First-principles data

With DFT-PBEsol, we obtain for a Sn-for-In substitution (site 1 of 3) in AuInBi in P3m1, #156 (site fraction 1/12) a substitution energy E_sub of 0.06 eV. Calculations on a Fe-for-Cu substitution in Hf4RhCu in P4/mmm, #123 (site fraction 1/4) with MACE-MPA-0 (machine-learned potential) yield a substitution energy E_sub of 0.26 eV. With DFT-HSE06, we obtain for a Si-for-Ga substitution (site 6 of 7) in InGa7PSb7 in Cm, #8 (site fraction 1/14) a calculated largest E_g near the Fermi energy of 0.451 eV and a calculated ε(lowest unoccupied) − ε(highest occupied) of 0.000 eV. Calculations on a Cd-for-Ag substitution in AgCo2GaF8 in Cmmm, #65 (site fraction 1/4) with PBEsol+DMFT (remark: not the ground state) yield a largest persistent d-electron local moment in the paramagnet of 2.957 μ_B and a largest instantaneous d-electron local moment of 2.965 μ_B. With DFT-HSE06, we obtain for a Mn-for-Mo substitution in MoPt3 in P4/mmm, #123 (site fraction 1/9) a DOS within ~0.4 eV of E_F of 0.554 states/eV per atom, a near-E_F spin polarization of 1.67 %, a net magnetic moment of the simulation cell (spin only) of 4.232 μ_B and a largest on-site spin moment of 4.293 μ_B. Calculations on As substituting for Te in kotulskite (PdTe) in P63/mmc (1 in 24) with DFT-HSE06 (remark: doubtful) yield a DOS within ~0.4 eV of E_F of 0.340 states/eV per atom. Calculations on Ca3Ag4Al7 in P-1 with rMS-RPBEl yield a DOS within ~0.4 eV of E_F of 0.369 states/eV per atom. Calculations on SnVPtS6 in Cm, #8 with HSE06+D3(BJ) yield a calculated band gap E_g of 1.36 eV. With DFT-PBEsol, we obtain for SrCa3Zn2 in P4mm, #99 a bulk elastic modulus of 25 GPa. Calculations on Li4IrO5 in I4/m, #87 with DFT-PBEsol yield a DOS within ~0.4 eV of E_F of 0.480 states/eV per atom, a Voigt–Reuss–Hill shear modulus of 60.45 GPa, a Young's modulus (Voigt–Reuss–Hill average) of 146.3 GPa, an elastic stiffness c11 of 98.87 GPa, an elastic stiffness c12 of 33.13 GPa and an elastic stiffness c13 of 83.66 GPa. Calculations on a neutral vacancy on the C sublattice in Zr4ZnC2Bi in P-6m2, #187 (vs. pure elements, 32 atoms/cell) with DFT-r2SCAN yield an energy of formation of 2.98 eV. With r2SCAN+D3(BJ)-ATM, we obtain for a Sb-for-Si substitution (site 2 of 2) in Ti2Si2MoC5 in R3m, #160 (site fraction 1/8) a DOS within ~0.4 eV of E_F of 0.299 states/eV per atom. Calculations on the (100) surface of Ca2Pd2In3 in C2/m (9.5 Å film) with DFT-PBEsol yield a DOS within ~0.2 eV of E_F of 0.598 states/eV per atom. Calculations on a Re-for-Sn substitution in ilmenite-type calcium stannate (site fraction 1/8) with TASK yield a net magnetic moment of the simulation cell (spin only) of 3 μ_B and a largest on-site spin moment of 2.698 μ_B. Calculations on neutral B at an interstitial site in La2Pd6Zn in P-3m1, #164 (vs. pure elements, 27 atoms/cell) with DFT-r2SCAN yield an energy of formation of 1.01 eV. With DFT-PBEsol, we obtain for a Cl-for-F substitution in LiWF6 in Fm-3m, #225 (site fraction 1/24) a DOS within ~0.4 eV of E_F of 0.972 states/eV per atom. With HSE06+D3, we obtain for a nanosheet of InBiS in C2/m, #12 (5L) a calculated band gap E_g of 1.29 eV. With DFT-PBEsol, we obtain for YCuP in I41md a heat of formation of -1.10 eV/atom. Calculations on a neutral Ta vacancy in TaNb6 in I4/mmm (35-atom cell, Ta-rich) with OFR2 (remark: doubtful: it includes the strain energy of another functional's geometry) yield an energy of formation of 2.98 eV. With DFT-PBEsol, we obtain for YRh2Zn2(101) surface in P4/mbm, #127 (film thickness 11.2 Å) (remark: doubtful: the cell, or its vacuum, may be too small for this result) a specific surface energy of 1.35 J/m^2. With DFT-PBEsol, we obtain for a neutral Sn-on-Se antisite defect (site 2 of 2) in a sheet of Sn3S2Se4 (calculated in a cell of 27 atoms) (remark: doubtful) an ionisation energy of 5.25 eV. Calculations on Lu substituting for V in scheelite-type ScVO4 in I41/a (1 in 8) with DFT-PBEsol yield a substitution energy E_sub of 2.45 eV. Calculations on MoBiO4(010) surface in Pnc2, #30 (film thickness 8.1 Å) with DFT-HSE06 (remark: doubtful: this k-mesh is coarse for a metal) yield an ionisation energy of 5.16 eV. With OFR2, we obtain for a Sb-for-Si substitution (site 2 of 3) in Fe11Si5 in Pm-3m, #221 (site fraction 1/10) a DOS within ~0.4 eV of E_F of 0.768 states/eV per atom, a net magnetic moment of the simulation cell (spin only) of 26.56 μ_B and a largest on-site spin moment of 2.648 μ_B.